First-principles data

zirconium trisulfide (P2_1/m), biaxially strained by +1% in the (001) plane
functional: MACE-MPA-0+D3(BJ) (machine-learned potential)
remark: without LO-TO splitting
top optical phonon: 491 cm⁻¹
expt.: unstrained ZrS3 (P21/m): highest zone-centre phonon 530 cm⁻¹ (298 K, Ag mode, Raman)

La2ScAlO6 (P4/mmm), pressurized to 5 GPa
functional: r²SCAN
remark: without LO-TO splitting
top optical phonon: 789 cm⁻¹

anatase-type zirconium dioxide (I4_1/amd), ε_biax = +2% in the (001) plane, all other strains zero
functional: PBEsol
remark: without LO-TO splitting
top optical phonon: 558 cm⁻¹
expt.: unstrained ZrO2 (monoclinic, P21/c): highest zone-centre phonon 757 cm⁻¹ (highest Raman-active mode, Raman spectroscopy)

indium monotelluride, atomically thin sheet
functional: r²SCAN
remark: without LO-TO splitting
top optical phonon: 206 cm⁻¹